Simulation summary

PBEsol, quasi-harmonic to first order gives the lanthanum thorium phosphide La₃Th₅P₈ (C2/m) a PBEsol mean coefficient of linear thermal expansion (CLTE) between 300 and 1000 K of 7.2 10⁻⁶/K, a direction-averaged linear CTE at 300 K from PBEsol of 6.7 10⁻⁶/K, a thermodynamic Gruneisen parameter γ_th from PBEsol at T = 300 K of 1.34 and a thermal pressure coefficient αK_T at 300 K (PBEsol) of 2.08 MPa/K.
r2SCAN predicts that TaOsPt4Si (P4/mmm) has a total magnetic moment per atom of 0.00 μB per atom.
HSE06 gives the strontium dysprosium niobium oxide Sr₂DyNbO₆ (P2₁/c) (remark: 4f levels left out) a calculated E_gap of 4.87 eV.
r2SCAN predicts that CeNiAsN (P4/nmm) has a r2SCAN plasma frequency of 3.10 eV, a line resistivity at 8 nm linewidth and 300 K (square cross-section, r2SCAN) of 47.9 μΩ cm, a ρ_ph(77 K) from Ziman's formula with r2SCAN of 10.79 μΩ cm, a phonon-limited temperature coefficient of resistivity α (300 K) of 0.36 % per K, a r2SCAN Drude scattering time τ at 300 K of 8.8 fs and a resistivity anisotropy ρ_max/ρ_min (r2SCAN) of 44.50.